clean Mo(110) compared with amorphous SiO2 with an OH density of 4.1 nm⁻², initial uptake of bis(cyclopentadienyl)dihydridomolybdenum with no inhibitor, precursor partial pressure 10 Pa by transition-state theory on rev-vdW-DF2//r2SCAN+rVV10 (no better than guessing on published processes) (remark: this method missed its lab check on sticking probabilities; first steps on ideal surfaces, not a film's selectivity; one patch of a glass that a learned potential made; the limits are for a further step that takes 1 s or no time; the slab has a lower form; this approach missed its lab check on selectivity; uptake on Mo(110) may be too high; uptake on SiO2 may be too high) -> lower limit of log_10[R_uptake(Mo(110))/R_uptake(SiO2)] at 150 °C 4.5, lower limit of log_10[R_uptake(Mo(110))/R_uptake(SiO2)] at 250 °C 4.5, upper bound on log10 of the uptake-rate ratio, Mo(110) to SiO2, at 150 °C 7.5, upper bound on log10 of the uptake-rate ratio, Mo(110) to SiO2, at 250 °C 6.9
hexagonal boron nitride, Vac_B, at the measured lattice, charge -2, spin 1/2, about Cs symmetry, nucleus: N with 3 B at 1.43 to 1.47 Å, 2.47 Å from the atom with the most spin, mean of 2 alike by DFT-HSE06 -> a_iso(¹⁴N) 7.41 MHz, nitrogen-14 anisotropic hyperfine parameter (A∥ − a)/2 1.20 MHz, ¹⁴N quadrupole coupling constant e²qQ/h -0.06 MHz, Voronoi spin population of the atom 0.018 electrons, s-orbital spin population in the atom's PAW sphere 0.003 electrons, p-projected spin magnetization within the atom's PAW sphere 0.014 electrons
the aqueous cleavage of the Ge-H bond of GeH(GeH3)2-H (a cluster model of germanium) by F⁻, 2 further explicit waters, etchant at 1 mol/L, direct path with no adduct by ωB97M-V/SMD//B3LYP-D4 (remark: this method missed its lab check; the change with temperature is unreliable; ωB97M-V's barriers for Ge and SiGe are far above those from measured etch rates) -> overall free-energy barrier ΔG‡ (80 °C, largest climb from the reactants or any earlier minimum) 174.3 kJ mol⁻¹, log10 of the Eyring rate constant per bond (s⁻¹) at 80 °C and 1 M etchant -12.9
a-Ta2O5 with an OH site density of 4.7 sites/nm², (1-ethyl-1,4-cyclohexadiene)(ethylbenzene)ruthenium adsorbed, lateral cell area: 1.27 nm² by r2SCAN+rVV10 (remark: one patch of a glass that a learned potential made; the slab has a lower form) -> shortest Ru–H distance between the molecule and the surface (Ru in the molecule, H in the surface) 2.61 Å, maximum Ru-C bond elongation upon adsorption 5 %, net Bader charge on the adsorbed molecule 0.08 e
gaseous Mg(OH)(OiPr)⁺, doublet, cation of: hydroxo(isopropoxo)magnesium by ωB97X-D3(BJ) -> net Hirshfeld charge on the Mg atom 0.94 e, Hirshfeld charge of the hydroxo ligand -0.34 e, net Hirshfeld charge on the OiPr ligand 0.40 e, Hirshfeld spin population on the Mg atom 0.02, Hirshfeld N_α − N_β for the hydroxo ligand 0.00, Hirshfeld spin population (N_α − N_β) of the iPrO moiety 0.98
RhNbP in Pnma, lattice parameters b < a < c by DFT-r2SCAN -> lattice parameter a 6.344 Å, unit-cell edge length b 3.748 Å, unit-cell edge length c 7.157 Å
ZrCl + F channel of gas-phase ZrFCl dissociation by CCSD(T)//ωB97X-D3(BJ) (remark: not checked against measurements; a ground state's spin is unsure) -> energy required to break the bond at T = 0 K 6.95 eV
α-alumina, N_O–Vac_Al center, charge -1, spin 1/2, about C1 symmetry, nucleus: O with 1 N at 1.42 Å and 2 Al at 1.92 to 2.00 Å, 1.42 Å from the atom with the most spin by r2SCAN on HSE06 geometries -> ¹⁷O quadrupolar coupling constant C_Q -12.5 MHz, Voronoi spin population of the atom 0.086 electrons
fluorine-terminated m-HfO2(-111) with a F surface density of 18.3 nm⁻², ligand transfer F* + HCOOH → HCOO* + HF, which hands HCOO to a top Hf atom (originally bonded to 5 F and 3 O), lateral cell area of 1.31 nm² by rev-vdW-DF2//r2SCAN+rVV10 (remark: not checked against measurements; the product has a lower form; the starting site has a lower form; the surface is metastable, as it has a lower form) -> E_rxn, isolated reactants to isolated products 0.62 eV, E_des of the gaseous product 0.36 eV
(10-10)-plane 180° domain wall of wz-ZnS, zigzag polarity-inversion boundary (IDB*), -2% strain along both axes perpendicular to the polar axis by r2SCAN+rVV10 (remark: not checked against measurements) -> E_DW 199.2 mJ/m², ΔE‡ for a one-step displacement of the whole domain wall, per wall area 294.3 mJ/m², field for barrierless sideways motion of the domain wall as a whole at T = 0 K 28 MV/cm, difference in polarization between the domains on either side of the wall 136.1 μC/cm²
bare C54-TiSi2(001), reaction [C4H9S]* + MoCl5 → Cl* + [C4H9S]MoCl4 at a full inhibitor layer of butanethiol (bound by BuSH → C4H9S* + H*; 5.1 per nm²), 1.57 nm² cell, gas at 10 Pa by transition-state theory on optB88-vdW//r2SCAN+rVV10 (remark: not checked against measurements; each molecule is taken to wait as the bound ion; from a constrained structure, not a true saddle; other bonds change too; the adsorbed precursor is ionized, so this holds only at about one per cell; the slab has a lower form; with estimated vibrations) -> common logarithm of the net per-site reaction rate in s⁻¹ at 250 °C, competition from other reactions ignored -4.6, common logarithm of the net per-site reaction rate in s⁻¹ at 400 °C, competition from other reactions ignored -3.4, common logarithm of the net per-site reaction rate in s⁻¹ at 550 °C, competition from other reactions ignored -3.1
the aqueous oxidation of the Si-Si bond of Si(SiH3)F2-SiH3 (a cluster model of silicon) by ClO⁻, 3 further explicit waters, etchant at 1 mol/L, an alternative to the lowest path found, multistep oxidation by ωB97M-V/SMD//B3LYP-D4 (remark: this method missed its lab check) -> overall free-energy barrier ΔG‡ (25 °C, largest climb from the reactants or any earlier minimum) 46.1 kJ mol⁻¹